Computed values

1. bare Co(0001), surface Co atom (bonded to 9 Co, and to O of the adsorbate; 0.1 Å above the adsorbate-free surface's top heavy atom; one of 2 alike) beside intact adsorbed acetylacetone (enol), coverage 1.19 per nm²: RPBE ΔSCF on r²SCAN+rVV10 geometries (remark: its lab check passed, but had no case like this; about the mean of a spin-split line) core-level Co 2p3/2 binding-energy shift (relative to the substrate's own line) -0.20 eV
2. clean Si-Co-Si trilayer-terminated CoSi2(111), surface Co atom (bonded to 7 Si, and to S of the adsorbate; 0.7 Å below the adsorbate-free surface's top heavy atom) beside reacted COS (split into CO (on Co) and S (on Co and Si)), surface coverage 0.91 nm⁻²: PBEsol ΔSCF on r²SCAN+rVV10 geometries (remark: its lab check passed, but had no case like this; other products may be lower) core-level Co 2p3/2 binding-energy shift (relative to the substrate's own line) -0.23 eV